DFT (PBE) predicts that tetragonal UFe2Si2 (I4/mmm, no. 139) has a ΔH_f of -0.53 eV/atom. DFT (r2SCAN) predicts that orthorhombic TaRhPt (Imm2, no. 44) has a cell volume per atom of 15.4 Å³ per atom. DFT (r2SCAN) gives Cu2MgTiO4 (C2/m) a ΔH_f of -2.19 eV/atom. DFT (r2SCAN) predicts that tetragonal Ba2Mn3FeAs4 (P42/mcm, no. 132) has a ΔH_f of -0.87 eV/atom.